NaGdCoWO6 (P21) | r²SCAN+U | W–O nearest-neighbor distance 1.81 Å | Co–O nearest-neighbor distance 2.07 Å | Gd–O nearest-neighbor distance 2.29 Å | Na–O nearest-neighbor distance 2.31 Å
BaCuCmS3 (Cmcm, no. 63) | r²SCAN | Cu–S nearest-neighbor distance 2.33 Å | d_NN(Cm–S) 2.76 Å | Ba–S nearest-neighbor distance 3.15 Å
Sr8As2N3 (C2/m, no. 12) | r²SCAN+rVV10 | Sr–N nearest-neighbor distance 2.57 Å | Sr–As nearest-neighbor distance 3.10 Å
BaPdPtGa (R3m) | r²SCAN | Pt–Ga nearest-neighbor distance 2.58 Å | Pd–Ga nearest-neighbor distance 2.61 Å | Ba–Pd nearest-neighbor distance 3.30 Å